Task: estimate the DFT (r2SCAN) result for MoNi5 (P-62m, No. 189) (P = 20 GPa).
Answer: average DOS within approximately ±0.2 eV of the Fermi level 1.013 states/eV per atom

Q: What does TPSS give for NbTe (P63/mmc, No. 194)?
A: The average DOS within approximately ±0.2 eV of the Fermi level is 0.472 states/eV per atom and the mean Fermi velocity ⟨v_F⟩ is 4.051 10⁵ m/s.

Q: What does DFT-LDA give for Ti6Y2N (P-3m1)?
A: The average DOS within approximately ±0.2 eV of the Fermi level is 1.260 states/eV per atom.

Task: estimate the WC result for Au3Mg4 (I4/mmm, No. 139) (+3.6% biaxial strain parallel to (110)).
Answer: average DOS within approximately ±0.2 eV of the Fermi level 0.322 states/eV per atom

Q: What does DFT (r2SCAN) give for Ce2GaAl4Si (Amm2)?
A: The average DOS within approximately ±0.2 eV of the Fermi level is 1.237 states/eV per atom, the Hill shear modulus is 51.37 GPa, the Young's modulus (Voigt–Reuss–Hill average) is 126.2 GPa, the Voigt-Reuss-Hill Poisson ratio ν_VRH is 0.228, the isotropic aggregate V_P is 5.354 km s⁻¹ and the v_t (polycrystal) is 3.179 km s⁻¹.

Task: estimate the WC result for D022 VAl3 (I4/mmm) (+2% biaxial strain in the (110) plane).
Answer: average DOS within approximately ±0.2 eV of the Fermi level 0.262 states/eV per atom, mean Fermi velocity ⟨v_F⟩ 1.980 10⁵ m/s, elastic strain energy 11.57 meV atom⁻¹ and average in-plane stress (tensile positive) 5.934 GPa

Q: What does r2SCAN+rVV10 give for La3ZnO (Pm-3m, No. 221)?
A: The average DOS within approximately ±0.2 eV of the Fermi level is 0.663 states/eV per atom.

Task: estimate the OFR2 result for CrCo2Ge (P4/mmm) (-1.6% biaxial strain in the (110) plane).
Answer: average DOS within approximately ±0.2 eV of the Fermi level 0.446 states/eV per atom, mean Fermi velocity ⟨v_F⟩ 2.699 10⁵ m/s, spin polarisation near the Fermi level 97.06 % and largest atomic spin magnetic moment 2.198 Bohr magnetons

Q: What does DFT-LDA give for VCr7 (I4/mmm, No. 139) (P = 2 GPa)?
A: The average DOS within approximately ±0.2 eV of the Fermi level is 0.617 states/eV per atom.

Task: estimate the vdW-DF-C09 result for Zr2IrRu3 (R-3m, No. 166) (lattice fixed to that of Zr2IrCo3).
Answer: average DOS within approximately ±0.2 eV of the Fermi level 0.953 states/eV per atom

Task: estimate the OFR2 result for Mn6IrCo (P4/mmm, No. 123).
Answer: average DOS within approximately ±0.2 eV of the Fermi level 1.346 states/eV per atom

Q: What does revTPSS give for ZrTaSiGe (Pmmm)?
A: The average DOS within approximately ±0.2 eV of the Fermi level is 0.501 states/eV per atom and the mean Fermi velocity ⟨v_F⟩ is 5.937 10⁵ m/s.

Task: estimate the DFT (r2SCAN) result for In2B2P3Sb (R3m, No. 160).
Answer: average DOS within approximately ±0.2 eV of the Fermi level 0.025 states/eV per atom

Task: estimate the DFT-LDA result for Ba2PtCuSb2 (P-6m2, No. 187).
Answer: average DOS within approximately ±0.2 eV of the Fermi level 0.456 states/eV per atom

Q: What does GAM give for Ce2N2Cl5 (Cmmm, No. 65)?
A: The average DOS within approximately ±0.2 eV of the Fermi level is 1.175 states/eV per atom.

Task: estimate the DFT (PBEsol) result for PdIn (P6/mmm, No. 191).
Answer: average DOS within approximately ±0.2 eV of the Fermi level 0.405 states/eV per atom and E − E(CsCl-type) 27.04 meV atom⁻¹

Q: What does r2SCAN+rVV10 give for Hf2NbSe3Te3 (P3m1) (+2% biaxial strain in the (0001) plane)?
A: The average DOS within approximately ±0.2 eV of the Fermi level is 0.428 states/eV per atom and the average in-plane stress (tensile positive) is 2.063 GPa.

Task: estimate the DFT-LDA result for MnRuRhGe (F-43m, No. 216) (-3% biaxial strain parallel to (001)).
Answer: average DOS within approximately ±0.2 eV of the Fermi level 0.755 states/eV per atom, mean Fermi velocity ⟨v_F⟩ 2.189 10⁵ m/s, spin polarisation near the Fermi level 54.42 %, largest atomic spin magnetic moment 3.058 Bohr magnetons, MAE (positive for easy axis) 0.121 meV atom⁻¹ and MAE density (easy axis if positive) 1.524 MJ/m³

Q: What does DFT (r2SCAN) give for CdI2-type ZrTe2?
A: The average DOS within approximately ±0.2 eV of the Fermi level is 0.227 states/eV per atom and the mean Fermi velocity ⟨v_F⟩ is 3.914 10⁵ m/s.

Task: estimate the HLE17 result for MoSe2 (P42/mnm).
Answer: average DOS within approximately ±0.2 eV of the Fermi level 0.820 states/eV per atom

Task: estimate the DFT (r2SCAN) result for Sr4Al5Ga (Amm2, No. 38).
Answer: average DOS within approximately ±0.2 eV of the Fermi level 0.544 states/eV per atom, Hill shear modulus 25.93 GPa, Young's modulus (Voigt–Reuss–Hill average) 63.07 GPa, Voigt-Reuss-Hill Poisson ratio ν_VRH 0.216, isotropic aggregate V_P 4.829 km s⁻¹ and v_t (polycrystal) 2.906 km s⁻¹

Task: estimate the LAK result for Zr4N3 (R3m, No. 160) (+0.8% biaxial strain parallel to (0001)) (remark: doubtful: the average over energy may be far from the value at the Fermi level itself, and can even change the other way).
Answer: average DOS within approximately ±0.2 eV of the Fermi level 0.657 states/eV per atom

Q: What does mBEEF give for TiWMn (I4mm) (+2% biaxial strain in the (110) plane, other dimensions held) (remark: doubtful: the differences between the cells may be largely numerical noise or rounding)?
A: The average DOS within approximately ±0.2 eV of the Fermi level is 0.420 states/eV per atom and the mean Fermi velocity ⟨v_F⟩ is 5.334 10⁵ m/s.

Q: What does DFT (PBEsol) give for Mo2Al2C (P63/mmc, No. 194) (lattice fixed to that of Mo2Ga2C)?
A: The average DOS within approximately ±0.2 eV of the Fermi level is 0.407 states/eV per atom.

Task: estimate the hybrid DFT (HSE06) result for V2MoSe4Te2 (P-6m2, No. 187).
Answer: average DOS within approximately ±0.2 eV of the Fermi level 0.124 states/eV per atom, spin polarisation near the Fermi level 14.50 % and largest atomic spin magnetic moment 1.365 Bohr magnetons

Q: What does AM05 give for Cr5Ir (P4/mmm, No. 123)?
A: The average DOS within approximately ±0.2 eV of the Fermi level is 1.008 states/eV per atom.

Task: estimate the DFT (PBEsol) result for Sr2AuIn (Amm2, No. 38).
Answer: average DOS within approximately ±0.2 eV of the Fermi level 0.790 states/eV per atom, mean Fermi velocity ⟨v_F⟩ 3.942 10⁵ m/s, Hill shear modulus 12.48 GPa, Young's modulus (Voigt–Reuss–Hill average) 33.25 GPa, Voigt-Reuss-Hill Poisson ratio ν_VRH 0.332 and isotropic aggregate V_P 2.779 km s⁻¹

Task: estimate the DFT (r2SCAN) result for SrLi2Au2Al2 (R-3m, No. 166) (lattice fixed to that of SrMg2Au2Al2).
Answer: average DOS within approximately ±0.2 eV of the Fermi level 0.499 states/eV per atom, Hill shear modulus 10.85 GPa, Young's modulus (Voigt–Reuss–Hill average) 29.32 GPa, second-order elastic constant C11 85.36 GPa, second-order elastic constant C12 45.13 GPa and second-order elastic constant C13 18.81 GPa

Q: What does DFT-LDA give for In2Ga2SSe5 (P-3m1, No. 164) (remark: doubtful: the average over energy may be far from the value at the Fermi level itself, and can even change the other way)?
A: The average DOS within approximately ±0.2 eV of the Fermi level is 0.391 states/eV per atom.

Q: What does TPSS give for Mg2PdAl (P63/mmc, No. 194)?
A: The average DOS within approximately ±0.2 eV of the Fermi level is 0.311 states/eV per atom.

Q: What does SCAN give for L12 NbRu3 (+2.4% uniaxial deformation along [110], cell otherwise fixed)?
A: The average DOS within approximately ±0.2 eV of the Fermi level is 1.121 states/eV per atom and the mean Fermi velocity ⟨v_F⟩ is 4.669 10⁵ m/s.

Task: estimate the DFT (r2SCAN) result for TaW4Cr4 (I4/mmm).
Answer: average DOS within approximately ±0.2 eV of the Fermi level 0.494 states/eV per atom